At the PBEsol on HSE06 geometries level, F on N's site next to Mn on Ga's site in wurtzite GaN (P63mc) (charge -1, spin 5/2, about C1 symmetry, nucleus: Ga with 3 N at 2.00 to 2.06 Å, 3.08 Å from the atom with the most spin) shows a quadrupole coupling eQVzz/h of ⁶⁹Ga of -17.9 MHz and a net spin on the atom (in its Voronoi cell) of 0.019 electrons.
At the r2SCAN molecular dynamics level, the recoil ejection of SiO from the surface of Si0.5Ge0.5(100)-(2×1) with one H per dimer atom plus 6.5 additional O per nm² (outward-normal kick to the whole SiO group incl. shared ligands, 1 Si-Ge, 2 Si-O and 1 O-Si bonds to the surface, Si 2.45 Å below the highest atom, 1.22 nm² cell, 0 K) (remark: not checked against measurements; the threshold for a recoil of one of its atoms alone could be quite different) shows a threshold recoil energy of 17.3 eV and a ratio of the threshold recoil energy to the frozen-atom removal energy of 1.39.
According to r2SCAN+rVV10, the ligand transfer F* + SiCl2(CH3)2 → Cl* + SiFCl(CH3)2, which hands Cl to a top Ga atom (originally bonded to 6 F) on GaF3 (01-12) facet at its site of sixfold coordination (2.01 nm² surface cell) (remark: not checked against measurements) has an adsorption energy before reaction (negative if bound) of -1.11 eV, a reaction energy (from the separated reactants to the separated products) of -0.68 eV, a reaction energy (from the separated reactants to the adsorbed products, before desorption) of -1.96 eV and a desorption energy of the gaseous product of 1.27 eV.
According to DFT-HSE06, C on N's site next to Si on N's site in β-Si3N4 (P63/m) (in its lowest form at each charge) (remark: the pair may not be bound; its two charges lie on unlike sites or axes; not checked against measurements) has a transition level above valence band (0/-2) of 4.54 eV, a pressure coefficient of the transition level's height above the valence band (0/-2) of -8 meV/GPa and a pressure coefficient of the transition level's depth below the conduction band (0/-2) of 22 meV/GPa.
At the PW6B95-D3(BJ)//ωB97X-D3(BJ) level, gaseous NiH2 (remark: a ground state's spin is unsure) shows an energy of the singlet relative to the triplet of 4.3 kJ/mol.
According to RPBE//rev-vdW-DF2, the reaction SiH3N(CH3)2* → SiH2N(CH3)2* + H* on Si-terminated tetragonal MoSi2(112) precovered with 4.0 N(CH3)2 per nm² (surface cell area 1.24 nm²) (remark: the surface itself rearranges; it binds differently on the clean surface) has an energy of the transition state less that on the clean surface, both relative to the gas of 2.30 eV.
According to DD-PBE0 on HSE06 geometries, Ge_Ga–Ca_Ga in β-gallium(III) oxide (C2/m) (charge +1, spin 1/2, on the Ga site with 4 O at a mean 1.84 Å and the Ga site with 6 O at a mean 2.00 Å, about C1 symmetry, nucleus: Ga with 6 O at 1.93 to 2.07 Å, 2.07 Å from the atom with the most spin) (remark: the isotropic part lacks core polarization) has an isotropic ⁶⁹Ga hyperfine coupling a of -43.7 MHz and an axial ⁶⁹Ga hyperfine coupling b (A∥ = a + 2b) of -0.56 MHz.
At the r2SCAN+rVV10 level, SiH2(NEt2)2 adsorbed on 4H-SiC(0001), with one H on each top Si atom (associative (non-dissociative) adsorption at 0.64 nm⁻²) shows a shortest nonbonded distance from adsorbate H to surface H of 2.36 Å.
At the PBE0-D3(BJ)/SMD//B3LYP-D4 level, the oxidation of the Si-Si bond in the silicon cluster model Si(SiH3)3-SiH3 by aqueous H2O2/NH3 (stepwise oxidation by 1 molar preassociated etchant with 3 added explicit waters) (remark: this method missed its lab check) shows a Gibbs energy of the reactant complex relative to the separated reactants (25 °C) of 26.3 kJ/mol, a Gibbs energy of the intermediate relative to the separated reactants (with the bond whole, 25 °C) of 55.6 kJ/mol, a Gibbs energy of the second transition state relative to the separated reactants (Si-O forms, Si-Si breaks and O-O breaks, 25 °C) of 68.6 kJ/mol and a Gibbs energy of the product complex relative to the separated reactants (25 °C) of -424.2 kJ/mol.
According to rev-vdW-DF2, the reaction Al(CH3)Cl* → Al(CH3)* + Cl* on Al-terminated Ni2Al3(10-11) (remark: this method puts whole depositions too far uphill) has a reaction energy (each species adsorbed separately) of -0.47 eV.
At the DFT-r2SCAN level, an O atom (bonded to 1 In, 1 Ga and 2 Zn; 2.91 Å from the defect) at an O vacancy (charge 0; the missing O was bonded to 3 In and 1 Zn; nearest metals In at 1.9 Å, Zn at 2.3 Å, In at 2.4 Å, In at 2.5 Å and Zn at 2.8 Å) in amorphous In-Ga-Zn-O (In:Ga:Zn = 2:1:3) (remark: not checked against measurements; a learned potential made the glass; it may ionize in a larger cell; with the core hole its sign may differ) shows an initial-state O 1s binding-energy shift (relative to its element's mean in the defect-free film) of 0.90 eV and an initial-state O 1s binding-energy shift (relative to the same atom without the defect) of 0.18 eV.
At the DFT-PBEsol level, a single tin atom on the (0001) face of hafnium (remark: the same calculation in r2SCAN+rVV10 missed its lab check on barriers) shows a hopping diffusion barrier in the easiest direction of 0.167 eV.
According to DFT-HSE06, Ga on Al's site next to interstitial H in α-Al2O3 (R-3c) (charge 0, spin 1/2, about C3 symmetry, nucleus: Ga with 1 H at 1.86 Å and 6 O at 1.93 to 2.05 Å, part of the defect, 1.86 Å from the atom with the most spin) (remark: this charge is never the stable one) has a quadrupole coupling eQVzz/h of ⁶⁹Ga of 0.79 MHz, a net spin on the atom (in its Voronoi cell) of 0.005 electrons, a net s spin on the atom (in its PAW sphere) of -0.006 electrons, a net p spin on the atom (in its PAW sphere) of 0.005 electrons and a net d spin on the atom (in its PAW sphere) of 0.016 electrons.
At the RPBE level, Co_Ti at the coincidence-site interface between C54 TiSi2(001) and 3C-SiC(111) terminated by Si (solute coverage of one atom per 0.59 nm², surface unit cells matched 3:7, relative rotation 10.7°, 1.6% and 1% strain on SiC, a < b < c setting) (remark: not checked against measurements; an idealized interface, with no sites tried inside the SiC) shows a segregation energy from a substitutional site in bulk TiSi2 (negative if bound) (most stable site) of -1.32 eV.
According to rev-vdW-DF2, ScCp2Cl adsorbed on Al/Sc-terminated Al3Sc(111) precovered with 10.3 Sc per nm² (surface cell area 2.03 nm²) (remark: the program warned about an electronic state; an adsorbed state may be short-lived; it may split as it lands) has a shortest bond from adsorbate Sc to surface Sc of 3.25 Å, a shortest bond from adsorbate C to surface Sc of 2.29 Å, a shortest bond from adsorbate H to surface Sc of 2.05 Å, a shortest bond from adsorbate Cl to surface Sc of 2.65 Å, a longest Sc-C bond length within the adsorbate of 2.54 Å and a longest C-C bond length within the adsorbate of 1.53 Å.
At the harmonic transition-state theory on RPBE//rev-vdW-DF2 level, the reaction WCl5* → WCl4* + Cl* on Si-terminated tetragonal WSi2(112) precovered with 4.8 CH3 per nm² (surface cell area 1.24 nm²) (remark: the surface itself rearranges; the layer rearranges into a higher form than its reference, and a lower one may exist; getting through the layer probably has a higher barrier; may be too fast, as any rise to the separated fragments isn't counted) shows a log10 of the reaction probability per collision from the gas (300 °C, if the layer doesn't block it) of -27.7.
According to r2SCAN+rVV10//rev-vdW-DF2, 5 Ti(N(CH3)2)4(g) + 9 SiH2I2(g) → Ti5Si3(s) + 6 SiHI3(g) + 20 CH3NCH2(g) + 16 H2(g) (remark: this method missed its lab check, putting depositions too far uphill) has an electronic reaction energy of 29.25 eV, a reaction free energy with each gas at 1 bar (200 °C) of 7.76 eV, a reaction free energy with each gas at 1 bar (300 °C) of 4.03 eV and a reaction free energy with each gas at 1 bar (400 °C) of 0.24 eV.
At the PBEsol ΔSCF on HSE06 geometries level, an O atom (bonded to 2 Al at 1.77 Å and 1 Ga at 2.01 Å; 2.3 Å from the defect's centre; 0.9 Å into the amorphous Al2O3 from the interface at the Ga face (0001) of Al0.25Ga0.75N) at interstitial H (charge -1; 0.3 Å into the amorphous Al2O3 from the interface at the Ga face (0001) of Al0.25Ga0.75N) in a stack of Al2O3/Al0.25Ga0.75N(0001) (remark: atoms' shifts narrowly missed their lab check; one small model of the interface; the glass has partly ordered) shows a core-level O 1s binding-energy shift (relative to the same atom without the defect) of -1.02 eV, an initial-state part of the O 1s shift (relative to the same atom without the defect) of -1.11 eV and a final-state (screening) part of the O 1s shift (relative to the same atom without the defect) of 0.09 eV.
According to DFT-r2SCAN, an In atom (with a share of the trapped electrons; neighbours O at 2.10, 2.12, 2.17 and 2.63 Å; nearest metal In at 2.95 Å; 3.96 Å from the defect) at interstitial H (charge -1; as a hydroxyl; nearest metals In at 2.5 Å, In at 2.7 Å, In at 2.8 Å, In at 3.2 Å and In at 3.3 Å) in amorphous In-Ga-Zn oxide (In:Ga:Zn = 4:1:1) (remark: such values missed their lab check, which had only other elements; a learned potential made the glass; metals trap two of the electrons, and in HSE06 such forms are almost never as stable as charge +1; includes a lasting rearrangement of the glass) has a quadrupole coupling C_Q of ¹¹⁵In of 182 MHz and a field-gradient asymmetry η of 0.32.
According to r2SCAN on HSE06 geometries, Tc_Zr in m-zirconium dioxide (spin-3/2 center with charge 0 and roughly C1 symmetry) has a net spin on all the O atoms of 0.55 electrons, a net spin on all the Tc atoms of 2.38 electrons and a net spin on all the Zr atoms of 0.07 electrons.
According to HISS, missing N atom near the interface of an Al2SiO5 film on GaN(0001) (d = 6.1 Å from interface 2 into GaN, (000-1) N-face of GaN abutting Al2SiO5, NN: 4 Ga) (remark: one site in one model; a metastable level in HSE06; not converged with the cell's size; an unsure charge correction; the same calculation in HSE06 missed its lab check) has a transition level above valence band of GaN (+3/+2) of 1.45 eV.
According to DFT-PBEsol, the band of the antisymmetric Si-Cl stretch of Cl bonded to Si (one mode per cell) at the reacting site after the step SiHCl3(g) → SiHCl2* + Cl* (at two bonded surface atoms (bare Ge and bare Ge)) on otherwise H-covered Si(110) (1.3 nm² cell) (remark: the product may have lower forms) has a harmonic wavenumber of 555 cm-1.
At the ωB97X-D3(BJ) level, the gas-phase proton-transfer reaction Ti(CH3)Cl3 + HI → TiCl3I + CH4 shows a Ti-C distance (reacting bond in the first reactant) of 2.01 Å, a Ti-C Mayer bond order (reacting bond in the first reactant) of 1.20, a Hirshfeld charge on the Ti in the first reactant of 0.45 e, a H-I distance (reacting bond in the second reactant) of 1.61 Å and a H-I Mayer bond order (reacting bond in the second reactant) of 0.99.
According to HISS, self-trapped holes (a peroxide at charge +2) in amorphous In-Ga oxide (In:Ga = 1:5) (remark: a learned potential made the glass; not checked against measurements, and a related check on crystals missed) has a standard deviation over sites at the top of the valence band of the transition level (+2/0) of 0.17 eV and a standard deviation over sites at the top of the valence band of the transition level above valence band (+2/0) of 0.13 eV.